Calculated properties

We ran SevenNet-l3i5 (machine-learned potential) on BaSrZr2O6 [Amm2] (started as Cm) and found that its heat of formation is -3.21 eV/atom.
When TiMoSi₄ [Amm2] is calculated with LAK (remark: doubtful: it includes the strain energy of another functional's geometry), the heat of formation is -0.19 eV/atom.
When MgMnSe₂ [P4̄m2] is calculated with r2SCAN+rVV10 (remark: doubtful), the hole effective mass m_h* harmonically averaged over directions is 1.297 m₀.
We ran LAK on HfNbTi₂Si₄ [Pmmm] (remark: doubtful: it includes the strain energy of another functional's geometry) and found that its heat of formation is -0.36 eV/atom.
When Cd4Se3Te [Cm] is calculated with DFT (PBEsol) (remark: doubtful: the gap is so narrow that the bands may be inverted), the hole effective mass m_h* harmonically averaged over directions is 0.105 m₀.
We ran PBE+D3(BJ) on alpha-tin(II) oxide and found that its density of states within about 0.2 eV of the Fermi energy is 0.033 states/eV per atom.
We ran DFT (PBEsol) on Mo₅B₆ [Cmmm] and found that its mean atomic volume is 9.7 A^3/atom.
When GeInSbS4 [R3m] is calculated with DFT-LDA, the mean atomic volume is 21.0 A^3/atom.
Experimentally, NbC (Fm-3m) has a zone-centre TO phonon of 17 THz, or 567 cm⁻¹ (zone-centre optical mode, TO and LO not distinguished). When rock-salt columbium carbide is calculated with DFT (PBEsol) (remark: without LO-TO splitting), the top zone-centre optical mode is 541 cm^-1.
When CaTlBi [F4̄3m] is calculated with PBE+D3 (remark: without LO-TO splitting), the top zone-centre optical mode is 119 cm^-1.
We ran GW (G0W0 from PBE) on ScAlN2 [P4/mmm] (at 6 GPa) and found that its computed lowest direct band-gap energy E_dir is 1.694 eV.
We ran DFT (PBEsol) on B2 PtZr and found that its bulk modulus B_0 is 185 GPa.